Computed values

Within PBEsol, Co₄P₄Se₃S (R3) is found to have an effective mass of electrons of 2.05 m_0.
K₂MgZrS₄ (P2/m) was studied in vdW-DF3-opt1, where its effective mass of electrons equals 0.55 m_0.
HfAuAl (F4̄3m) was studied in AM05, where its effective mass of electrons equals 0.31 m_0.
Within GLLB-SC, BaPbC₄N₄S₄ (C2) (remark: doubtful) is found to have an effective mass of electrons of 1.09 m_0.
CsLiHgTe₂ (I4̄m2) was studied in PBEsol, where its effective mass of electrons equals 0.11 m_0.
Within TPSS, Rb2PtF4Cl2 (I4/mmm) is found to have an effective mass of electrons of 0.80 m_0.
Cs₃NaS (Pm3̄m) was studied in PBEsol (remark: doubtful: the gap is so narrow that the bands may be inverted), where its effective mass of electrons equals 0.27 m_0.
Fr₄Na₄TeSe₃ (I4mm) was studied in PBEsol, where its effective mass of electrons equals 0.19 m_0.
Within PBEsol, Ag₂Hg₂P₂Se₇S (P1) is found to have an effective mass of electrons of 0.12 m_0.
Within PBEsol, TlPSSe2 (Immm) is found to have an effective mass of electrons of 0.70 m_0.
Within TASK, Sr₄SeS₃ (Cmmm) (remark: doubtful) is found to have an effective mass of electrons of 0.42 m_0.
CaMgVI₆ (P312) was studied in r2SCAN+D3(BJ)-ATM (remark: doubtful), where its effective mass of electrons equals 3.06 m_0.
ZrPtO₄ (I4₁md) was studied in mBJ (remark: doubtful), where its effective mass of electrons equals 0.99 m_0.
Within AK13, InAlSe₂ (C2/c) is found to have an effective mass of electrons of 0.28 m_0.
Within PBEsol, lead polonide (PbPo) (F4̄3m) (remark: doubtful: the gap is so narrow that the bands may be inverted) is found to have an effective mass of electrons of 0.51 m_0.
Within HSE06+D3(BJ), BiSb3S4Te2 (Cm) is found to have an effective mass of electrons of 0.50 m_0.